r²SCAN predicts that Ti substituting for Si neighboring H at an interstitial site (Ti_Si–H_i) in 4H-SiC (4H polytype, charge -1, Cs symmetry, atom: the defect's H, with 1 Ti and 3 Si as neighbours) has an on-site force constant along the stiffest axis (all other atoms fixed) of 10.8 eV/Å², an on-site force constant along the intermediate principal axis (all other atoms fixed) of 6.01 eV/Å², an on-site force constant along the softest direction (all other atoms fixed) of 5.49 eV/Å² and an EZP(H) − EZP(D) in the harmonic approximation of 75 meV. r²SCAN predicts that C substituting for Si neighboring C substituting for Si (C_Si–C_Si) in beta-Si3N4 (charge -2, Cs symmetry, atom: the other of the defect's two C, with 3 N and 1 C as neighbours) (remark: further local modes may be missing) has an on-site force constant along the stiffest axis (all other atoms fixed) of 43.3 eV/Å², an on-site force constant along the intermediate principal axis (all other atoms fixed) of 32.8 eV/Å² and an on-site force constant along the softest direction (all other atoms fixed) of 27.3 eV/Å².